| compound | space group | system | functional | remark | result | experiment |
|---|---|---|---|---|---|---|
| YNiGe | Pnma | substitutional lanthanum impurity at the yttrium site, 1 out of 8 | DFT-PBEsol | - | substitution energy E_sub 0.6 eV | - |
| beta1-Cu₃Al | Fm3̄m | substitutional lithium impurity at the copper site (next to 4 Al and 4 Cu), dopant: Li, 4.17% | DFT (r2SCAN) | - | electronic density of states near the Fermi level (within about 0.4 eV) 0.265 states/eV per atom | - |
| Ca₆PtO₈ | Fm3̄m | - | DFT-PBEsol | - | optical transition energy (median) 7.781 eV | - |
| Si₃Ge₂Sn | Cm | (010) facet, H-terminated 4.0 Å slab | hybrid DFT (HSE06) | - | valence band maximum below the vacuum level 5.3 eV | - |
| PtCu₆ | I4/mmm | - | DFT (r2SCAN) | - | electronic density of states near the Fermi level (within about 0.2 eV) 0.320 states/eV per atom | - |
| Co₂Ni₃Cu₂ | Cm | - | hybrid DFT (HSE06) | - | magnetization M 1.0 μB per atom | - |
| TiVO₄ | C2/m | (001) facet, film thickness 6.2 Å | hybrid DFT (HSE06) | - | computed bandgap 2.3 eV | - |
| AgIn₄ | I4/m | (100) facet, film thickness 6.9 Å | DFT (r2SCAN) | doubtful | electronic density of states near the Fermi level (within about 0.2 eV) 0.443 states/eV per atom | - |
| SrTe3 | P-421m | (100) surface, 3.9 Å film | HISS | - | computed bandgap 1.5 eV | - |
| Cu₄Zn₃ | I4/mmm | neutral antisite copper on the zinc sublattice (next to 10 Cu and 4 Zn), 35-atom simulation cell | DFT (r2SCAN) | - | mean outward displacement of first-shell atoms from the defect site -0.017 Å; largest displacement magnitude among host-lattice atoms 0.024 Å | - |
| TaTi₃Mo₂ | P4/mmm | - | MACE-MPA-0 (machine-learned potential) | - | K0 131 GPa | - |
| L12 MnPt₃ | - | substitutional aluminum impurity at the manganese site, 1 out of 8 | DFT-PBEsol | - | electronic density of states near the Fermi level (within about 0.4 eV) 0.768 states/eV per atom; spin polarization around the Fermi energy 31.17 %; total magnetic moment per cell 28.86 μ_B; largest atomic spin magnetic moment 3.670 μ_B | - |
| K₄BeAs₂ | R3̄m | neutral missing beryllium atom, 49-atom simulation cell | hybrid DFT (HSE06) | doubtful | computed widest DOS gap near the Fermi level EF 0.953 eV | - |
| Hf₃MoRu₂ | P4/mmm | (110) facet, film thickness 6.8 Å | DFT-PBEsol | - | computed bandgap 0.0 eV | - |
| K₂AgSb | Cmcm | - | SOGGA | - | K0 20 GPa | - |
| Sn₃Ge₂S₅Se₅ | Cm | - | rVV10 | doubtful: the gap is so narrow that the bands may be crossed or inverted | computed direct gap Eg,dir 0.231 eV | - |
| Sc₂TiMnSi₂ | P4̄m2 | substitutional chromium impurity at the manganese site, 1 out of 4 | DFT (r2SCAN) | doubtful | substitution energy E_sub 0.4 eV | - |
| tetragonal magnesium difluoride | - | substitutional oxygen impurity at the fluorine site, dopant: O, 6.25% | DFT-PBEsol | - | total magnetic moment per cell 1 μ_B; largest atomic spin magnetic moment 0.778 μ_B | - |
| SnGe₁₃ | Imm2 | - | BEEF-vdW | - | electronic density of states near the Fermi level (within about 0.4 eV) 0.041 states/eV per atom | - |
| Mg₄W₃TeO₁₆ | C2 | - | hybrid DFT (HSE06) | - | energy of mixing ΔE_mix (reference states: MgWO₄ and MgTeO₄, both in space group P2/c) -5.696 meV atom⁻¹ | - |
| Pd4AuIn3 | P4/mmm | - | DFT-PBEsol | - | computed bandgap 0.0 eV | - |
| EuSeS | Cm | - | PBEsol+SOC | - | computed bandgap 0.0 eV | - |
| Au₅Ga₂Ge₂ | C2/m | substitutional silicon impurity at the gallium site, 1 out of 6 | DFT (r2SCAN) | - | electronic density of states near the Fermi level (within about 0.4 eV) 0.350 states/eV per atom | - |
| V2O5 | P21/c | sheet, 1 layer | r²SCAN+rVV10 | - | electron affinity (EA) 6.4 eV | V2O5 (Pmmn): electron affinity = 6.46 eV |